DFT results

With r2SCAN meta-GGA, we obtain for GdHfO2N (Pnma) a G-modulus of 99 GPa and an elastic modulus of 254 GPa.